First-principles data

amorphous HfO2 with 6.7 OH per 100 Å² of surface, reaction O-H* + HfCp(OMe)3 → O-Hf(C5H5)(OMe)2* + MeOH (HfCp(OMe)3 = (cyclopentadienyl)trimethoxohafnium) at a full inhibitor layer of aniline (bound by aniline + OH* → C6H6N* + H2O; 4.2 per nm²), 1.19 nm² cell, gas at 10 Pa by transition-state theory on HSE06-D3(BJ)//r²SCAN+rVV10 (remark: not checked against measurements; a surface atom is drawn up, over an unknown barrier; an unconfirmed saddle; one patch of a glass that a learned potential made; with estimated vibrations) => log k (base 10, k in s⁻¹) for the surface reaction from the adsorbed state at 250 °C -15.8